Task: estimate the r2SCAN result for S replacing Al at the coincidence heterointerface of NiAl(110) and the Ta-terminated (0001) face of WC-prototype TaN (solute on the most compressed Al site, one per 1.51 nm², 13:20 cell match, 16.1° rotation, TaN strain 1.5% and -0.6%) (remark: not checked against measurements; an idealized interface, with no sites tried inside the TaN).
Answer: segregation energy from a substitutional site in bulk NiAl (negative if bound) -2.09 eV

Q: What does r2SCAN with HSE06 band edges give for Re_Si in α-Si3N4 (P31c) (6c Wyckoff site, 4 N neighbors, mean distance 1.74 Å)?
A: The zero phonon line (electron capture at charge +1) is 3.52 eV, the relaxation energy (electron capture at charge +1) is 0.59 eV, the mean phonon energy (electron capture at charge +1) is 98 meV, the lower bound on the Huang Rhys factor (electron capture at charge +1) is 6.1, the classical barrier to nonradiative capture (electron capture at charge +1) is 3.62 eV and the emission width at 300 K (electron capture at charge +1) is 0.58 eV.

Task: estimate the r2SCAN+rVV10 result for a neutral C atom on Si's site in clean Si(001)-2×1, calculated in a cell of four dimers (1.18 nm² cell) (remark: its k-points omit Γ, so the gap may be too wide).
Answer: highest occupied level of the slab (with C in the third atomic layer (between the dimer rows), relative to vacuum) -5.23 eV, lowest unoccupied level of the slab (with C in the third atomic layer (between the dimer rows), relative to vacuum) -4.90 eV, highest occupied level of the slab (with C in the third atomic layer (under a dimer row), relative to vacuum) -5.32 eV and lowest unoccupied level of the slab (with C in the third atomic layer (under a dimer row), relative to vacuum) -4.88 eV

Q: What does r2SCAN-D4//ωB97X-D3(BJ) give for the homogeneous gas-phase protolytic reaction between TiI4 and HCl producing TiClI3 and HI (remark: the same calculation in ωB97M-V missed its lab check on transition metals' reaction enthalpies)?
A: The reaction enthalpy at 298 K is -11.4 kJ/mol.

Q: What does ωB97X-D3(BJ) give for the transition state of the gas-phase oxidative addition Rh(acac) + H2O → RhH(acac)(OH) (singlet path; acac: acetylacetonate)?
A: The O-H distance (breaking bond) is 1.48 Å, the O-H Mayer bond order (breaking bond) is 0.30, the Rh-O distance (forming bond) is 2.01 Å, the Rh-O Mayer bond order (forming bond) is 0.63, the Rh-H distance (forming bond) is 1.54 Å and the Rh-H Mayer bond order (forming bond) is 0.72.

Q: What does LAK on r2SCAN geometries give for an O atom (neighbours Zn at 1.91 Å (which has 4 O), Zn at 1.97 Å (4 O), Zn at 2.01 Å (5 O), In at 2.30 Å (6 O); 2.37 Å from the defect) with the most spin in its sphere at interstitial H (charge 0; as H on metal; nearest metals Zn at 1.6 Å, Zn at 1.8 Å, Zn at 2.4 Å, Zn at 3.2 Å and Zn at 3.3 Å) in amorphous In-Ga-Zn oxide (In:Ga:Zn = 5:1:6) (remark: a learned potential made the glass; the structure isn't a minimum in HSE06; this form is never the stable one in HSE06)?
A: The net s spin on the atom (in its PAW sphere) is 0.005 electrons and the net p spin on the atom (in its PAW sphere) is 0.213 electrons.

Q: What does LDA give for polar Pca2₁ Hf0.5Zr0.5O2 containing La on 6.25% of cation sites together with compensating O-site vacancies on 1.56% of O sites ((001) layer under equibiaxial strain of -3%, one Hf15Zr15La2O63 special quasi-random cell, domain-wall-free switching through Pbcm with oxygen displaced across the cation layers) (remark: the same calculation in r2SCAN+rVV10 missed its lab check; real films switch at far lower fields)?
A: The intrinsic coercive field from the path's steepest slope (forward) is 20.6 MV/cm and the intrinsic coercive field from the path's steepest slope (backward) is 18.1 MV/cm.

Q: What does HSE06 give for the Sn_In-V_Zn associate in InGaZnO4 (P2/m) (cation-ordered cell, minimum-energy defect configuration for every charge state) (remark: not checked against measurements)?
A: The change in formation energy at a hydrostatic volume change of -1.5% (charge -1, Fermi level at the valence band top) is -59 meV, the change in formation energy at a hydrostatic volume change of +1.5% (charge -1, Fermi level at the valence band top) is 34 meV, the change in formation energy at -2% biaxial strain in the (001) plane (charge -1, Fermi level at the valence band top) is 50 meV, the change in formation energy at +2% biaxial strain in the (001) plane (charge -1, Fermi level at the valence band top) is -86 meV, the change in formation energy at -1% strain under uniaxial stress along [100] (charge -1, Fermi level at the valence band top) is 9 meV and the change in formation energy at +1% strain under uniaxial stress along [100] (charge -1, Fermi level at the valence band top) is -10 meV.